Computed values

crystal  symmetry  system  theory  remark  result
Pb7F12Cl2  P-6  neutral F vacancy (7-fold site), 42-atom cell, from the pure elements  HSE06  -  E$_{f}$ 4.90 eV
FeCoPt4Ni4  P4mm  (110) surface, 7.5 Å film  HSE06  -  computed electronic band gap 0.00 eV
TiZnO$_{3}$  Cmc2$_{1}$, no. 36  -  WC  -  hole eff. mass (directional harmonic avg.) 1.787 m_e
Pt$_{2}$Zr$_{2}$S$_{6}$TeSe  Cm, no. 8  -  HSE06+D3(BJ)  doubtful: it includes the strain energy of another functional's geometry  ΔE$_{mix}$ vs. P3m1 ZrPtS$_{3}$Te and P3m1 ZrPtS$_{3}$Se -0.336 meV atom⁻¹
Al$_{2}$La$_{3}$  P4/mbm, no. 127  Ca at the La position (6-fold site), 1 in 18  PBEsol  -  electronic density of states near the Fermi level (within about 0.4 eV) 1.281 states/eV per atom
(001) Y$_{2}$GeSb surface  Cmcm, no. 63  4.1 Å film  r2SCAN  -  average nearest-neighbor distance 2.846 Å; vertical distance between the film's topmost and bottommost nuclei 2.819 Å; closest atom–atom distance 2.595 Å
TiZrGe  P-62m, no. 189  -  PET-MAD-S 1.6 (machine-learned potential)  -  wavenumber of the lowest-lying optical phonon at the Brillouin zone centre (negative if imaginary) 116.5 1/cm
NbMoCo4  P-3m1  (10-10) surface, 4.0 Å film  HSE06  doubtful  maximum site-projected spin moment 2.021 Bohr magnetons